According to GGA-PBEsol, the (010) surface of Ca3Ag2Ge4 [C2/m] (4.4 Å film) has a workfunction of 3.50 eV. According to r²SCAN, the (001) surface of TiCuSb [I4/mmm] (20.1 Å film) has a workfunction of 3.68 eV. At the GGA-PBEsol level, the (1 0 0) face of monoclinic Se<sub>5</sub>SrY<sub>4</sub> [C2/m, #12] (11.8 Å thick) shows a workfunction of 3.39 eV. According to WC, the (1 1 0) face of monoclinic IrMg<sub>2</sub>Zn<sub>2</sub> [C2/c, #15] (8.5 Å thick) has a workfunction of 3.74 eV. At the GGA-PBEsol level, the (10-10) face of trigonal MoTa<sub>2</sub>W<sub>9</sub> [P-3m1, #164] (3.9 Å thick) shows a workfunction of 4.33 eV. According to HSE06, the (100) surface of MgZr2Sn [I4/mmm] (8.6 Å film) has a workfunction of 3.80 eV. According to HSE06, a slab model of the (110) surface of Co<sub>4</sub>Cu (t<sub>film</sub> ≈ 12 Å, surface ∥ parent {210}_cubic, outermost Co → Ru) has a workfunction of 4.18 eV. At the GGA-PBEsol level, the (100) surface of Co3Ni8 [C2/m] (3.8 Å film) shows a workfunction of 4.83 eV. At the r²SCAN level, the (1 0 0) face of tetragonal InPd<sub>2</sub>Pu<sub>2</sub> [P4/mbm, #127] (11.1 Å thick) (remark: not the ground state) shows a workfunction of 3.04 eV. At the HSE06 level, the (1 0 0) face of tetragonal Rh<sub>2</sub>YZn<sub>4</sub> [P4<sub>2</sub>/mnm, #136] (14.7 Å thick) shows a workfunction of 4.01 eV. According to r²SCAN, the (100) surface of Ir4Pt5 [I4/mmm] (12.4 Å film) has a workfunction of 5.12 eV. According to vdW-DF3-opt2, the (0 0 1) face of tetragonal BaRh<sub>4</sub>Sn<sub>6</sub> [I-42m, #121] (4.8 Å thick) has a workfunction of 4.69 eV. At the GGA-PBEsol level, the (110) surface of MoRu3Al2 [P4/mmm] (8.4 Å film) shows a workfunction of 4.82 eV. At the HSE06 level, the (0 0 1) face of monoclinic N<sub>3</sub>Y<sub>2</sub>Zr<sub>2</sub> [C2/m, #12] (5.5 Å thick) shows a workfunction of 3.52 eV. At the HSE06 level, the (1 1 1) face of cubic PPd<sub>2</sub> [Fm-3m, #225] (16.3 Å thick) shows a workfunction of 4.38 eV. At the optB88-vdW level, a neutral Te vacancy (next to 1 Hf and 2 Ti) in a sheet of Hf<sub>2</sub>Se<sub>4</sub>Te<sub>2</sub>Ti (27-site supercell) (remark: doubtful) shows a workfunction of 5.07 eV.